First-principles data

Formula; Space group; Theory; Result
EuNiGe₂; Cmcm, #63; DFT (r2SCAN); compression modulus 88 GPa
TiNiIrPt; Pmmm, #47; DFT (r2SCAN); "average QTAIM charge of Ti 1.62 e; average QTAIM charge of Ni 0.08 e; average QTAIM charge of Ir -0.80 e; average QTAIM charge of Pt -0.90 e"
Li₈BaAg₄; I4/mmm, #139; DFT (r2SCAN); "imaginary part of the interband dielectric function at 3 eV 2.2; imaginary part of the interband dielectric function at 5 eV 2.4"
Cu₃ZnW₄O₁₆; P1, #1; DFT (r2SCAN); magnetic moment per atom 0.00 μB/atom
CsKPtSe₂; Imm2, #44; r2SCAN+rVV10; "hole effective mass along the a axis 0.87 m0; b-axis hole effective mass 0.96 m0; hole effective mass along c 3.6 m0"
L21 Cu₂ZnAl; Fm-3m, #225; DFT (r2SCAN); "number of electrons in occupied 3d states per Cu atom 9.8; E_F-referenced center of mass of the occupied Cu 3d partial DOS -4.03 eV; number of electrons in occupied 3d states per Zn atom 10; E_F-referenced center of mass of the occupied Zn 3d partial DOS -8.10 eV; number of electrons in occupied 3p states per Al atom 3.2; E_F-referenced center of mass of the occupied Al 3p partial DOS -4.22 eV"
SrCa₂NpN₄; Imma, #74; DFT (r2SCAN); "energy above the ground-state hull 69 meV atom⁻¹; cohesive energy of the solid 4.96 eV atom⁻¹; mass density 6.16 g/cm³; SOC-corrected formation energy -1.295 eV atom⁻¹"
Hf₂ZrSb; Cmcm, #63; DFT (r2SCAN); ρλ product along the least favorable axis 30.9 ×10⁻¹⁶ Ω m²
ordered MoSe₀.₅S₁.₅; P-6m2, #187; r2SCAN+rVV10; "m* of holes parallel to the (001) plane 0.73 m0; hole effective mass along c 1.1 m0"
Ca₃Zn₈In; R3m, #160; DFT (r2SCAN); "imaginary part of the interband dielectric function at 3 eV 5.7; imaginary part of the interband dielectric function at 5 eV 3.9"
La2Ir3Si5; Ibam; DFT (r2SCAN); average interband contribution to Im(ε) in the 800–2500 nm range 31
C₆H₄AgN₃O₃; P2₁/c, #14; r2SCAN+rVV10; "closest C–H contact distance 1.08 Å; closest C–N contact distance 1.15 Å; closest O–N contact distance 1.25 Å; closest Ag–N contact distance 2.21 Å"
Tl₂NiFeF₆; I4/mmm, #139; r2SCAN+U; magnetic moment per atom 0.20 μB/atom
EuGe₂ (europium digermanide); Cmmm, #65; r2SCAN+U; site-averaged Eu spin moment (incl. induced contributions) 7.06 Bohr magnetons
CsCoBr₃; C2/m, #12; hybrid DFT (HSE06); theoretical energy band gap 3.89 eV
La₂Cu₄Ga₃Al; P-4m2, #115; DFT (r2SCAN); "Al NQCC (absolute value) 5.79 MHz; Al NQR frequency ν_NQR (highest line) 1.74 MHz"